Simulation summary

At the PBEsol level, the band of the Mo-O stretch of OH bonded to Mo (mixed with the torsion of OH bonded to Mo; 2 modes per cell) at the reacting site after the step O-MoOCl3* + H2O → O-MoOCl2(OH)* + HCl (earlier: MoOCl4 binds at O-H and loses Cl as HCl) on hydroxylated α-cristobalite SiO2(101) (single silanols, 4.9 OH/nm²) (in-plane cell area of 1.6 nm²) (remark: not checked against measurements; the product may have lower forms; less sure, as it couples to atoms that were held) shows an infrared intensity (per cell, field normal to the surface) of 8.7 km/mol.